| Crystal | Space group | Functional | Permittivity at 633 nm (ε1) | Permittivity at 633 nm (ε2) |
|---|---|---|---|---|
| CuGa11La | No. 12 | r2SCAN | -34 | 34 |